Computed values

1. Sb-doped InAs (F-43m, 6.25% of As sites substituted, 1.1×10²¹ cm⁻³), periodic array of neutral dopants, at the undoped r2SCAN+rVV10 lattice, no spin-orbit coupling: LAK on r2SCAN geometries (remark: not checked against measurements) number of mobile carriers per dopant in the bands of the host 0.00
2. o-phase Hf$_{0.5}$Zr$_{0.5}$O$_{2}$(100) on an amorphous SiO$_{2}$ layer, O atom (bonded to 2 Zr at 2.11 to 2.41 Å and 2 Hf at 2.16 to 2.27 Å; 2.2 Å from the defect's centre; 5.1 Å into the orthorhombic Hf0.5Zr0.5O2 from the interface) at an O vacancy (charge +2; 5.9 Å into the orthorhombic Hf0.5Zr0.5O2 from the interface) in a stack: HSE06 (remark: one small model of the interface; the alloy is an ordered stand-in) ground-state intrinsic atomic orbital (IAO) charge on the oxygen atom -0.82 e
3. Ir$_{3}$Ta(100) (Pm-3m, cubic), L12 structure, 15.6 Å slab, relaxed in the 1×1 cell, cut between atomic planes 1.95 Å apart, with Ir and Ta outermost on one side and Ir on the other, on the side cut with Ir outermost, for the Ta atom 1.76 Å below the outermost atom: r2SCAN outward relaxation relative to the bulk-terminated position 0.07 angstrom, lateral displacement relative to the bulk-terminated position 0.00 angstrom, Bader charge 1.79 e, minimum Ta-Ir distance 2.625 angstrom
4. As dangling bond (backed by two Ga and one In) with Se in place of the As near the interface of Al2O3 on In0.5Ga0.5As(110), 0.6 Å into the In0.5Ga0.5As from interface 1, the upper (110) face of In0.5Ga0.5As against Al2O3: r2SCAN (remark: one site in one model; the defect moves or rebonds away from this site; not checked against measurements) passivation reaction energy (negative if exothermic) exchanging atoms with trigonal Se and grey As (Fermi level at mid-gap of In0.5Ga0.5As) -0.62 eV
5. clean AlN(10-10), reaction CBr4(g) → CBr3* + Br* (dissociative adsorption; CBr3 goes to the Al atom and Br to the N atom) at two bonded surface atoms (bare Al and bare N), 1.23 nm² cell: r2SCAN+rVV10 (remark: a much lower form of the product may exist; its k-points omit Γ, so the gap may be too wide) vacuum-referenced highest occupied level of the reacted slab once any volatile product has desorbed -5.50 eV, position of the reacted slab's lowest empty electronic state relative to E$_{vac}$ after release of any product gas -3.68 eV
6. Ni(acac)2/(CH$_{3}$)$_{3}$CNH$_{2}$ thermal ALD process for Ni on Ni(111), doses: 10 Pa for 2 s then 100 Pa for 10 s, with 5 s purges, acac: acetylacetonate: a mean-field microkinetic model on RPBE//rev-vdW-DF2 (worse than guessing on published processes) (remark: this model missed its lab check; the model has no sink for the precursor's carbon, so any that stays limits growth; no growth of Ni; that may be false, as this functional puts deposition too far uphill) net Ni gain per ALD cycle at a substrate temperature of 100 °C 0.00 atoms/nm², net Ni gain per ALD cycle at a substrate temperature of 200 °C 0.00 atoms/nm², net Ni gain per ALD cycle at a substrate temperature of 300 °C 0.00 atoms/nm², net Ni gain per ALD cycle at a substrate temperature of 400 °C 0.00 atoms/nm²
7. θ-Al2O3 (C2/m), Mg on Al's site next to interstitial H, charge -1, spin 1/2, on the Al site with 6 O at a mean 1.93 Å, about C1 symmetry, nucleus: O with 1 H at 1.43 Å, 2 Al at 1.75 to 1.87 Å and 1 Mg at 2.06 Å, 1.43 Å from the atom with the most spin: PBEsol on HSE06 geometries (remark: this charge is never the stable one) ¹⁷O isotropic hyperfine coupling constant -154 MHz, anisotropic part b of the ¹⁷O hyperfine interaction (A∥ = a$_{iso}$ + 2b) -32.2 MHz, quadrupolar coupling constant χ of oxygen-17 2.48 MHz, spin density integrated over the atom's Voronoi cell 0.205 electrons
8. short-circuited TiN(111)/ZrO$_{2}$(001)/TiN(111) capacitor with a polar Pca2_1 film and Ti-terminated electrodes, 8 cation planes thick, rock-salt TiN strained to fit the film, abrupt single-domain model, polarization counted from cubic fluorite, with 1 O added for each outermost cation at its top interface, polarized toward the top interface: PBEsol with a finer k-mesh on r2SCAN+rVV10 geometries (remark: not checked against measurements; includes any change in the interface's reconstruction) uncorrected ΔE$_{ox}$ (stoichiometric → oxidised interface, vs. O$_{2}$ at 0 K) -5.13 eV per O added